Calculated properties

Lu2NS [R3m], on the lattice of Sc2NS; PBEsol; phonon resistivity ρ_ph perpendicular to c at T = 300 K 15.03 μΩ·cm; phonon-limited resistivity along the c axis at 300 K 74.28 μΩ·cm; electron-phonon mass enhancement parameter λ 0.295; electron mean free path at 300 K 7.958 nm
ScLaRu2Sn2 [P4mm]; r2SCAN; phonon resistivity ρ_ph perpendicular to c at T = 300 K 45.32 μΩ·cm; phonon-limited resistivity along the c axis at 300 K 83.50 μΩ·cm; electron-phonon mass enhancement parameter λ 0.339; electron mean free path at 300 K 4.648 nm
Ga3PdSr [I4mm], on the lattice of SrPdAl3; PBEsol; phonon resistivity ρ_ph perpendicular to c at T = 300 K 16.12 μΩ·cm; phonon-limited resistivity along the c axis at 300 K 20.66 μΩ·cm; electron-phonon mass enhancement parameter λ 0.501; electron mean free path at 300 K 7.340 nm
AgCa4Mg [P4/mmm]; r2SCAN; phonon resistivity ρ_ph perpendicular to c at T = 300 K 13.48 μΩ·cm; phonon-limited resistivity along the c axis at 300 K 14.62 μΩ·cm; electron-phonon mass enhancement parameter λ 0.237; electron mean free path at 300 K 12.05 nm
Ga6HfZr [P4/mmm]; r2SCAN; phonon resistivity ρ_ph perpendicular to c at T = 300 K 13.61 μΩ·cm; phonon-limited resistivity along the c axis at 300 K 13.51 μΩ·cm; electron-phonon mass enhancement parameter λ 0.654; electron mean free path at 300 K 6.984 nm
AuPd3 [I4/mmm], on the lattice of AuCu3; r2SCAN; phonon resistivity ρ_ph perpendicular to c at T = 300 K 4.942 μΩ·cm; phonon-limited resistivity along the c axis at 300 K 7.010 μΩ·cm; electron-phonon mass enhancement parameter λ 0.196; electron mean free path at 300 K 20.31 nm
AgCuV3 [I4mm]; r2SCAN; phonon resistivity ρ_ph perpendicular to c at T = 300 K 43.33 μΩ·cm; phonon-limited resistivity along the c axis at 300 K 56.07 μΩ·cm; electron-phonon mass enhancement parameter λ 0.601; electron mean free path at 300 K 2.731 nm
Ga2Pt3Sr [P6/mmm]; r2SCAN; phonon resistivity ρ_ph perpendicular to c at T = 300 K 34.19 μΩ·cm; phonon-limited resistivity along the c axis at 300 K 4.354 μΩ·cm; electron-phonon mass enhancement parameter λ 0.323; electron mean free path at 300 K 14.67 nm
AlCuSr2 [R3m]; r2SCAN; phonon resistivity ρ_ph perpendicular to c at T = 300 K 38.59 μΩ·cm; phonon-limited resistivity along the c axis at 300 K 61.75 μΩ·cm; electron-phonon mass enhancement parameter λ 0.403; electron mean free path at 300 K 5.465 nm
GaIr2SiSr2 [P4mm], on the lattice of Sr2Ir2GaGe; r2SCAN; phonon resistivity ρ_ph perpendicular to c at T = 300 K 36.08 μΩ·cm; phonon-limited resistivity along the c axis at 300 K 29.11 μΩ·cm; electron-phonon mass enhancement parameter λ 0.268; electron mean free path at 300 K 7.097 nm
Ta4NbMoC3 [P3m1]; r2SCAN; phonon resistivity ρ_ph perpendicular to c at T = 300 K 19.99 μΩ·cm; phonon-limited resistivity along the c axis at 300 K 14.38 μΩ·cm; electron-phonon mass enhancement parameter λ 0.227; electron mean free path at 300 K 13.08 nm
Ni2P2Ta [P-3m1]; r2SCAN; phonon resistivity ρ_ph perpendicular to c at T = 300 K 25.28 μΩ·cm; phonon-limited resistivity along the c axis at 300 K 18.70 μΩ·cm; electron-phonon mass enhancement parameter λ 0.476; electron mean free path at 300 K 4.764 nm
Au2CaMgSi [I-4m2], on the lattice of CaMgAu2Al; PBEsol; phonon resistivity ρ_ph perpendicular to c at T = 300 K 28.95 μΩ·cm; phonon-limited resistivity along the c axis at 300 K 31.69 μΩ·cm; electron-phonon mass enhancement parameter λ 0.680; electron mean free path at 300 K 4.359 nm
Pt3Cu [P4/mmm], on the lattice of Au3Cu; r2SCAN; phonon resistivity ρ_ph perpendicular to c at T = 300 K 28.03 μΩ·cm; phonon-limited resistivity along the c axis at 300 K 33.26 μΩ·cm; electron-phonon mass enhancement parameter λ 0.945; electron mean free path at 300 K 3.125 nm
CHfRuW [P-6m2], on the lattice of TiWRuC; r2SCAN; phonon resistivity ρ_ph perpendicular to c at T = 300 K 16.29 μΩ·cm; phonon-limited resistivity along the c axis at 300 K 66.43 μΩ·cm; electron-phonon mass enhancement parameter λ 0.405; electron mean free path at 300 K 6.080 nm
GaInNi2 [P4/mmm]; r2SCAN; phonon resistivity ρ_ph perpendicular to c at T = 300 K 9.713 μΩ·cm; phonon-limited resistivity along the c axis at 300 K 11.49 μΩ·cm; electron-phonon mass enhancement parameter λ 0.399; electron mean free path at 300 K 10.51 nm